Computed values

compound & symmetry & system & theory & remark & result \\
\hline
Ca$_{2}$HfO$_{4}$ (Ruddlesden-Popper) & - & Pbca film, -2% equibiaxial strain in the (001) film plane & r2SCAN+rVV10 & not checked against measurements & fraction of O character at the top of the valence band 0.93; fraction of Ca character at the top of the valence band 0.05; Hf contribution to the conduction band minimum 0.65; Ca contribution to the conduction band minimum 0.28; O contribution to the conduction band minimum 0.07 \\
Al$_{2}$Sc & Fd$\bar{3}$m & missing Sc atom (v$_\text{Sc}$) & DFT-PBEsol & the same calculation in r2SCAN missed its lab check on diffusion in compounds & E$_{f}$,eff (300 °C, stoichiometric composition) 2.11 eV \\